DFT results

Co(0001) (clean surface), surface Co atom (bonded to H and 9 Co, and to Si of the adsorbate; 0.1 Å above the adsorbate-free surface's top heavy atom; one of 3 alike) beside the adsorbed product of the step SiH3* → SiH2* + H* (earlier: SiH4 dissociates at its bond to H), adsorption density 1.19 nm⁻² by r2SCAN on r2SCAN+rVV10 geometries (remark: the product may have lower forms) => ground-state Bader charge of Co -0.10 e, Q_Bader of Co (final state, incl. core-hole charge) -0.16 e, Co local magnetic moment (spin part, ground state) 1.48 μ_B, spin magnetic moment localised on the cobalt site with the core-level vacancy present 0.21 μ_B